Computed values

NTa<sub>2</sub> [P-3m1, #164], substrate-free layer, 2.94 nm thick, parallel to the (0001) plane, 18 atomic layers, both faces Ta-terminated and cut 1.26 Å above the next N layer / PBEsol on rescaled r2SCAN geometries (remark: this method missed its lab check on elements' work functions) / WF: 4.99 eV
grain boundary diffusion of C along the Σ3(112)[1-10] symmetric tilt boundary of fcc Rh / RPBE (remark: the same calculation in r2SCAN missed its lab check) / ΔE for moving the solute from its most stable bulk Rh site to the segregation site (negative = downhill): -0.33 eV
4H-CSi, Cl<sub>C</sub>-Be<sub>Si</sub> pair, 4H polytype, charge 0, spin 1/2, on the hexagonal site of C and the quasi-cubic site of Si, about C1 symmetry, nucleus: C with 4 Si at 1.83 to 1.90 Å, 1.83 Å from the atom with the most spin, the lower in isotropic coupling's size of 2 such / DD-PBE0 on HSE06 geometries / A<sub>iso</sub>(¹³C): 22.7 MHz / anisotropic ¹³C HFC A<sub>aniso</sub> (A∥ = A<sub>iso</sub> + 2A_aniso): 2.23 MHz / ∫(ρ↑ − ρ↓) dV over the atom's Voronoi cell: 0.030 electrons
gas-phase abstraction Mo((CH3)3CN)2Cl2 + CH3 → Mo(CH3C(CH2)(CH3)N)((CH3)3CN)Cl2 + CH4 / transition-state theory with Eckart tunneling on ωB97M-V//ωB97X-D3(BJ) (remark: not checked against measurements) / base-10 logarithm of the limiting high-pressure rate constant k<sub>∞</sub> in cm³ molecule⁻¹ s⁻¹ at 100 °C: -19.4 / base-10 logarithm of the limiting high-pressure rate constant k<sub>∞</sub> in cm³ molecule⁻¹ s⁻¹ at 200 °C: -18.3 / base-10 logarithm of the limiting high-pressure rate constant k<sub>∞</sub> in cm³ molecule⁻¹ s⁻¹ at 300 °C: -17.4 / base-10 logarithm of the limiting high-pressure rate constant k<sub>∞</sub> in cm³ molecule⁻¹ s⁻¹ at 400 °C: -16.8
non-crystalline In–Ga–Zn oxide with [In]:[Ga]:[Zn] = 1:3:6, O atom (bonded to 2 Ga and 1 Zn; 3.48 Å from the defect) at interstitial H (charge -1; as a hydroxyl; nearest metals Zn at 2.3 Å, Zn at 2.4 Å, Ga at 2.6 Å, Zn at 2.6 Å and In at 3.0 Å) / r2SCAN (remark: such values missed their lab check; a learned potential made the glass; metals trap two of the electrons, and in HSE06 such forms are almost never as stable as charge +1; includes a lasting rearrangement of the glass; the sign means little, as η is near 1) / C_Q (e²qQ/h) of ¹⁷O: 4.09 MHz / η<sub>Q</sub>: 0.99
baddeleyite (O<sub>2</sub>Zr), H<sub>i</sub>-Ca<sub>Zr</sub> pair, in its lowest form at each charge / HSE06 (remark: the pair may not be bound; not checked against measurements) / hydrostatic strain-induced shift in formation energy for charge state q = -3 at ΔV/V = -1.5%, with E<sub>F</sub> at the valence band maximum: 239 meV / hydrostatic strain-induced shift in formation energy for charge state q = -3 at ΔV/V = +1.5%, with E<sub>F</sub> at the valence band maximum: -187 meV / formation enthalpy change of the defect in charge state -3 with +2% equibiaxial strain in the (001) plane, Fermi energy at the valence-band edge: -516 meV / change in defect formation energy at -1% strain under uniaxial stress along [100], charge state -3, Fermi level at the VBM: 173 meV / change in defect formation energy at +1% strain under uniaxial stress along [100], charge state -3, Fermi level at the VBM: -172 meV
c-BN, point defect Mn<sub>B</sub>, charge +1, spin 1/2, about D2d symmetry, nucleus: B with 4 N at 1.56 to 1.57 Å, 3.62 Å from the atom with the most spin, mean of 2 alike / DD-PBE0 on HSE06 geometries / isotropic ¹¹B hyperfine coupling constant: 0.35 MHz / dipolar hyperfine coupling T of ¹¹B (A∥ = a<sub>iso</sub> + 2T): 0.63 MHz / C<sub>Q</sub>(¹¹B): -0.12 MHz / ∫(ρ↑ − ρ↓) dV over the atom's Voronoi cell: 0.000 electrons
beta-Ga<sub>2</sub>O<sub>3</sub>, point defect Be<sub>Ga</sub>, on the Ga site with 4 O neighbours at a mean 1.84 Å, net spin 1 μB at charge 0 and 0 μB at charge -1 / DD-r2SCAN (remark: such values missed their lab check) / reorganisation energy λ for q = 0, starting at the q = -1 equilibrium geometry: 1.57 eV / HR factor, q = 0, starting at the q = -1 geometry: 39 / effective phonon energy at charge 0, 0/-1 configuration coordinate: 36 meV / reorganisation energy λ for q = -1, starting at the q = 0 equilibrium geometry: 1.73 eV / HR factor, q = -1, starting at the q = 0 geometry: 37 / effective phonon energy at charge -1, 0/-1 configuration coordinate: 43 meV
substitutional Cl on the Cu sublattice at the Al-terminated θ-CuAl<sub>2</sub>(001)/TiN(001) coincidence interface, one solute atom per 0.72 nm², matched at 1:4 surface cells, rotated by 0°, TiN strained by 0.3% and 0.3% / RPBE (remark: not checked against measurements; an idealized interface, with no sites tried inside the TiN; the solute relaxes over 1 Å off that site) / segregation energy from its most stable form, off the lattice sites beside an empty Cu site, in bulk CuAl2 (negative if bound) (most stable site): -1.03 eV
aqueous half-reaction [VOF3(OH)(H2O)]⁻ + e⁻ ⇌ [VOF3(OH)]²⁻ + H2O / ωB97M-V/SMD//B3LYP-D4 with no outer waters and a literature proton hydration energy (remark: this method missed its lab check; the method's mean absolute error on like measurements is 0.49 V) / E° vs SHE: 0.69 V
amorphous In-Zn mixed oxide with a molar In-to-Zn ratio of 2:1, O atom (bonded to 2 In and 1 Zn; to 3 In and 1 Zn without the defect; 3.45 Å from the defect) at an O vacancy holding two H (charge +2; as one H on metal and a hydroxyl; the missing O was bonded to 4 In; nearest metals In at 1.9 Å, In at 2.4 Å, In at 2.5 Å, In at 2.9 Å and Zn at 3.5 Å) / r2SCAN (remark: not checked against measurements; a learned potential made the glass; without the cell's charged background, about 0.2 eV higher per unit of positive charge; with the core hole its sign may differ) / initial-state chemical shift of the O 1s binding energy from its mean in the defect-free film: 0.09 eV / initial-state O 1s core-level binding energy shift relative to the same atom in the defect-free structure: 0.18 eV
excess Pd atom in non-crystalline Ta<sub>39</sub>Al<sub>14</sub>N<sub>47</sub>, relaxed from the largest voids, mean over sites / PBEsol on r2SCAN geometries (remark: not checked against measurements; a learned potential made the glass) / incorporation energy with respect to bulk Pd: 0.78 eV